Simulation summary

* tetragonal zirconium(IV) oxide(100) surface, 7.2-Å-thick slab: HSE06@PBE valence band maximum below the vacuum level 7.08 eV
* Cu2SrB2O6 [I4/mcm]: DFT-PBEsol (remark: not the ground state) largest on-site spin moment 0.007 Bohr magnetons
* K2ClBr(11-20) surface [R-3m], 9.2-Å-thick slab: DFT-HSE06 calculated smallest direct gap 5.109 eV
* Ga5InP3SbAs2 [Pm]: DFT-PBEsol (remark: doubtful: the gap is so narrow that the bands may be inverted) me* 0.04 mₑ
* Na2LiBi3S6 [C2/m]: DFT-PBE mean interatomic distance between sodium and its 6 nearest neighbouring atoms 2.910 Å, mean interatomic distance between lithium and its 6 nearest neighbouring atoms 2.842 Å
* VAlC2 [P3m1]: DFT-PBEsol mean density of states in a window of roughly ±0.4 eV centred on EF 0.336 states/eV per atom
* Ti2ZrN3(100) surface [C2/m], 6.5-Å-thick slab: DFT-PBEsol calculated band-gap energy 0.00 eV
* 1T-TiSe2 [P-3m1], sheet, 5 layers: PBE+D3(BJ) mean density of states in a window of roughly ±0.2 eV centred on EF 0.311 states/eV per atom
* VTaC2 [P4/mmm]: revPBE+SOC calculated band-gap energy 0.00 eV
* AlSb [I-4m2], Sn substituting for Al, under -1.5% of biaxial strain in the (001) plane, 12.5% Sn: DFT (LDA) (remark: doubtful) lattice parameter c 6.353 Å
* SnZrHf2O8 [Cm]: HSE06@PBE calculated band-gap energy 5.29 eV
* S [P3221]: DFT-HSE06 calculated band-gap energy 2.83 eV [expt.: S (Fddd): band gap 2.5 eV]
* Al2YN3(110) surface [Cmc21], 15.0-Å-thick slab: rev-vdW-DF2 electron affinity χ 2.11 eV
* BaSrTiPbO6 [Cm]: SCAN me* 0.39 mₑ
* AlInMgO4(11-20) surface [R3m], 8.2-Å-thick slab: DFT-PBE calculated band-gap energy 1.93 eV
* CoHgPd2O4 [C2/m]: PET-OMAD-S (machine-learned potential) (remark: without LO-TO splitting) highest-frequency Γ mode without LO–TO splitting 678 cm-1
* CaMgSi, (010) film, about 9 Å thick: DFT-PBEsol electron affinity χ 3.05 eV
* GaIn4P2As3 [Cm]: DFT-PBE lattice parameter a 7.361 Å, b lattice parameter 4.250 Å, lattice parameter c 17.54 Å
* NiIrGeSi(010) surface [Pmc21], 17.8-Å-thick slab: DFT-PBEsol calculated band-gap energy 0.00 eV
* In2Sc3N5 [C2/m]: PET-MAD-S 1.6 (machine-learned potential) lowest Γ-point phonon frequency excluding acoustic modes (imaginary reported as negative) 121.7 cm-1
* AlMo2Li3O6 [C2/m]: DFT (LDA) lattice parameter a 10.13 Å, b lattice parameter 2.772 Å, lattice parameter c 8.185 Å, density ρ 5.450 g/cm3, mean nearest-neighbour (NN) spacing 1.959 Å, angle between the a and c axes of the conventional cell 117.1 degrees
* In3Ga2P2As3 [R3m]: PET-OMAD-S (machine-learned potential) compression modulus 61 GPa
* GaAl3P4 [Pm]: DFT-PBEsol atomic volume 20.4 Å^3/atom
* GaB5As6 [Cm], germanium incorporated on the arsenic sublattice (site 5 of 6), on 1 of 18 sublattice sites: r2SCAN+D3(BJ) substitutional energy 0.72 eV